Computed values

La₃YPSbBi₂ (Pm, no. 6) was studied in DFT (PBEsol), where its average volume per atom equals 31.3 A^3/atom.
NiRh₂Ga₃ (P4/mmm, no. 123) was studied in MS1, where its near-Fermi-level density of states (DOS, window half-width ≈ 0.2 eV) equals 0.421 states/eV per atom.
Within WC, Pt₂AgGa (P4/mmm, no. 123) is found to have an average volume per atom of 15.2 A^3/atom.
Within DFT (PBEsol), Ba₄CaO₅ (I4/m, no. 87) is found to have an orientationally averaged effective hole mass (harmonic average) of 0.924 m_e, an arithmetic mean of the Voigt and Reuss shear moduli of 39.28 GPa, a polycrystalline Young's modulus (Hill) of 100.8 GPa, an elastic constant C11 of 134.2 GPa, an elastic constant C12 of 53.78 GPa and an elastic constant C13 of 47.68 GPa.
Within RPA@r2SCAN, MoRh (P4/mmm, no. 123) is found to have a heat of formation of -0.18 eV/atom.
Within r2SCAN+D3(BJ), Mg₃ZnSi₂O₈ (R3̄m, no. 166) is found to have a calculated band gap Eg of 4.58 eV.
BaSrMoWO₈ (I4̄m2, no. 119) was studied in DFT (PBEsol) (remark: doubtful), where its orientationally averaged effective hole mass (harmonic average) equals 2.431 m_e.
OF2 (I41/amd) (at 2 GPa) was studied in rVV10 (remark: without LO-TO splitting), where its highest Γ-point phonon frequency equals 917 1/cm.